* wurtzite ZnSe [P63mc], +1.6% uniaxial strain along [0001]: HSE06@PBE theoretical lowest direct band-gap energy E_dir 2.052 eV; vs observed: unstrained ZnSe (wurtzite, P63mc): band gap 2.8 eV
* Hf3CoPd2Ge3 [Amm2], +2.25% shear strain between [010] and [100]: PET-OMat-S (machine-learned potential) elastic strain energy 2.203 meV/atom, shear stress τ 1.902 GPa